{"formula": "Al(111) (clean surface)", "case": "ordered monolayer of the amine C6H7N (R-NH2 → RNH2*, R = phenyl), 3.63 molecules/nm², 1 per cell", "xc": "BEEF-vdW on rev-vdW-DF2 geometries", "remark": "not checked against measurements", "bare-substrate work function [eV]": 4.29}